compound & symmetry & system & theory & atomic volume [Å³ per atom] \\
\hline
Sn2CGe & P-4m2 & at 6 GPa & DFT (r2SCAN) & 20.5 \\